Simulation summary

tetragonal InFe6Sb [P4/mmm, #123]; PBEsol; mean atomic volume 13 Å^3/atom
rhombohedral CuTcF6 [R-3, #148]; AM05 (remark: doubtful: the average over energy may be far from the value at the Fermi level itself, and can even change the other way); mean density of states in a window of roughly ±0.2 eV centred on EF 1.499 states/eV per atom